## the gas-phase dissociation SiH2Cl⁻ → SiH2 + Cl⁻
ωB97M-V//ωB97X-D3(BJ) results
remark: not checked against measurements
dissociation energy at 0 K: 1.94 eV

## gas-phase dissociation SnH2(CF3)⁺ → SnH2⁺ (as loosely held pieces) + CF3
ωB97M-V//ωB97X-D3(BJ) results
remark: not checked against measurements
dissociation energy at 0 K: 1.44 eV

## gas-phase reaction ReH3⁻ → ReH2 + H⁻
ωB97M-V//ωB97X-D3(BJ) results
remark: not checked against measurements; a ground state's spin is unsure; the ion may have a lower form
dissociation energy at 0 K: 3.32 eV

## the gas-phase dissociation CH2I⁺ → CH2 + I⁺
ωB97M-V//ωB97X-D3(BJ) results
remark: not checked against measurements
dissociation energy at 0 K: 4.70 eV

## gas-phase dissociation RuCp(SiH3)(CO)2⁻ → RuCp(CO)2 + SiH3⁻
ωB97M-V//ωB97X-D3(BJ) results
remark: not checked against measurements
dissociation energy at 0 K: 1.94 eV

## unimolecular decomposition SnCl(NH2)3⁻ → Cl + Sn(NH2)3⁻ in vacuum
ωB97M-V//ωB97X-D3(BJ) results
remark: not checked against measurements
dissociation energy at 0 K: 2.75 eV

## gas-phase dissociation Cu(NH2)(acac)⁺ → Cu(acac) + NH2⁺, acac: acetylacetonato
ωB97M-V//ωB97X-D3(BJ) results
remark: not checked against measurements; the double hybrid and the other functionals disagree; a ground state's spin is unsure; spin-contaminated
dissociation energy at 0 K: 5.48 eV

## HfFCl2⁺ → HfFCl⁺ + Cl (gas phase)
ωB97M-V//ωB97X-D3(BJ) results
remark: not checked against measurements
dissociation energy at 0 K: 4.89 eV

## I⁻ + CH2I dissociation channel of the weakly bound gas-phase adduct CH2I2⁻
ωB97M-V//ωB97X-D3(BJ) results
remark: not checked against measurements
dissociation energy at 0 K: 0.29 eV

## dissociation of rearranged CCl2Br2⁺ into CCl2Br and Br⁺ in the gas phase
ωB97M-V//ωB97X-D3(BJ) results
remark: not checked against measurements; the ion is at best metastable
dissociation energy at 0 K: 3.74 eV

## unimolecular decomposition AsH⁻ → As⁻ + H in vacuum
ωB97M-V//ωB97X-D3(BJ) results
remark: not checked against measurements
dissociation energy at 0 K: 3.03 eV

## gas-phase dissociation SiCl2(OtBu)⁻ → SiCl(OtBu)⁻ + Cl
ωB97M-V//ωB97X-D3(BJ) results
remark: not checked against measurements
dissociation energy at 0 K: 4.87 eV

## gas-phase dissociation PCl2(SMe)⁻ → PCl2 + SMe⁻
ωB97M-V//ωB97X-D3(BJ) results
remark: not checked against measurements
dissociation energy at 0 K: 1.99 eV

## reaction FeBr(CO)⁺(g) → FeBr(g) + CO⁺(g)
ωB97M-V//ωB97X-D3(BJ) results
remark: not checked against measurements; a ground state's spin is unsure
dissociation energy at 0 K: 7.80 eV

## the gas-phase dissociation Sn(tBu)(NMe2)3⁺ → Sn(tBu)(NMe2)2⁺ + NMe2
ωB97M-V//ωB97X-D3(BJ) results
remark: not checked against measurements
dissociation energy at 0 K: 1.54 eV

## gas-phase dissociation TaF5(py)⁺ → TaF4(py)⁺ + F, py: pyridine
ωB97M-V//ωB97X-D3(BJ) results
remark: not checked against measurements
dissociation energy at 0 K: 2.06 eV